- bare TiN(100), reaction [CH3O]* + Ru(EtCp)2 → EtCp* + [CH3O]Ru(EtCp) (Ru(EtCp)2 = bis(ethylcyclopentadienyl)ruthenium) at a full inhibitor layer of trimethoxy(propyl)silane (bound by Si(nPr)(OMe)3 → SiC5H13O2* + CH3O*; 1.7 per nm²), less one molecule per cell,, 1.78 nm² cell, gas at 10 Pa: transition-state theory on optB88-vdW//r²SCAN+rVV10 (remark: not checked against measurements; an unconfirmed saddle; its electronic state is in doubt; with estimated vibrations) log10 of the rate constant of the reaction from the adsorbed state in s⁻¹ (250 °C) -7.6
- adsorbate-free W(110) surface, ordered monolayer of the thiol C11H24OS (R-SH → RS* + ½ H2, R = 11-hydroxyundecyl), 3.54 molecules/nm², 1 per cell: rev-vdW-DF2 (remark: this kind of calculation missed its lab check) monolayer thickness (from the uncoated surface's top atom to the molecules', not counting H) 11.5 Å
- pristine (001) facet of C54-type TiSi₂, C atom (bonded to H and 2 C, and to Ti of the surface; one of 3 alike) of intact adsorbed Pt(MeCp)Me3, adsorbed at a surface density of 0.64 × 10¹⁴ per cm²: r²SCAN ΔSCF on r²SCAN+rVV10 geometries (remark: its lab check passed, but had no case like this; the thin slab distorts; the surface is metastable, as it has a lower form; partly dissociated, with a bond stretched by over 18%; at best metastable, as a reacted form is lower) core-level C 1s binding energy (from the Fermi level, calibrated to one measured line) 284.41 eV
- Hf in place of Al at the 180° domain wall on (10-10) in wurtzite AlN, the zigzag inversion boundary IDB*, charge +1, one defect per 93 Å² of wall, wall moving held flat: r²SCAN+rVV10 (remark: not checked against measurements; uncorrected for its images' field, which can attract the wall) barrier for the wall to step through the defect (easier direction) 2.855 eV, barrier for the wall to step through the defect (harder direction) 2.887 eV, highest overall climb for the wall to pass the defect (easier direction) 3.179 eV, highest overall climb for the wall to pass the defect (harder direction) 3.192 eV
- amorphous ternary oxide containing gallium and zinc in a mole ratio of 5 to 1, O atom (bonded to 3 Ga; 2.78 Å from the defect) at an O vacancy holding one H (charge -1; as H on metal; the missing O was bonded to 3 Ga; nearest metals Ga at 1.5 Å, Ga at 1.7 Å, Ga at 1.9 Å, Ga at 3.3 Å and Ga at 3.5 Å): r²SCAN (remark: such values missed their lab check; a learned potential made the glass; metals trap two of the electrons, and in HSE06 such forms are almost never as stable as charge +1) quadrupole coupling C_Q of ¹⁷O 4.93 MHz, field-gradient asymmetry η 0.47
- elementary step cyclo[CCH₂CH₂CHCHCHCH₂CH]* → cyclo[CCCH₂CH₂CHCHCHCH₂]* + H* on the Rh(211) surface: rev-vdW-DF2 (remark: this method missed its lab check) activation barrier from the adsorbed reactant 0.37 eV
- HfGeTe in P4/nmm, r2SCAN-optimized geometry: r²SCAN with spin–orbit coupling product ρλ of resistivity and mean free path (constant mean free path, along a) 21.7 ×10⁻¹⁶ Ω m², product ρλ of resistivity and mean free path (constant mean free path, along c) 254 ×10⁻¹⁶ Ω m², product ρλ of resistivity and mean free path (constant mean free path, from the conductivity's mean over directions) 31.3 ×10⁻¹⁶ Ω m²
- the transition state of the gas-phase addition MoO2Br2 + NH3 → Mo(NH2O)(OH)Br2, triplet path, step 1 of 2: ωB97X-D3(BJ) magnitude of the imaginary frequency 1045 cm-1, Mo-N distance (additional bond between the two reactants) 3.07 Å, Mo-N Mayer bond order (additional bond between the two reactants) 0.12, O-N distance (additional bond between the two reactants) 1.66 Å, O-N Mayer bond order (additional bond between the two reactants) 0.64, total Hirshfeld charge on the first reactant's atoms -0.50 e